Simulation summary

compound	symmetry	theory	computed direct gap E_g^dir [eV]	computed energy gap including spin-orbit interaction [eV]
tetragonal phosphonium bromide	P4/nmm, #129	hybrid DFT (HSE06)	5.42	5.14